DFT results

| Crystal | Symmetry | Case | Theory | Remark | Result |
|---|---|---|---|---|---|
| GeSb4S7 | P2_1/m, #11 | missing Sb atom, at (0.85, 0.25, 0.45) on a 2e lattice site | hybrid DFT (HSE06) | - | transition level (3−/1−) above Ev 0.66 eV; transition level (3−/1−) below Ec 0.97 eV |
| K-phase YSiO2N | C2/c, #15 | O on the N site, Wyckoff site 8f, x = 0.1, y = 0.34, z = 0.12 | DD-RSH-CAM | By its imaginary polar vibration the perfect crystal would distort at 0 K, and these numbers are for the undistorted form | transition level (1−/1+) above Ev 5.66 eV; transition level (1−/1+) below Ec 1.45 eV |